Computed values

1. amorphous InGaZnO4 quenched at 270 K/ps, Zn atom (bonded to 5 O; to 4 O without the defect; 2.60 Å from the defect) at interstitial H (charge -1; as a hydroxyl; nearest metals Ga at 2.5 Å, Zn at 2.6 Å, Ga at 2.6 Å, In at 2.8 Å and Ga at 3.0 Å): HSE06 on r2SCAN geometries (remark: such values missed their lab check; a learned potential made the glass; metals trap two of the electrons, and in HSE06 such forms are almost never as stable as charge +1; includes a lasting rearrangement of the glass) ⁶⁷Zn C_Q -34.8 MHz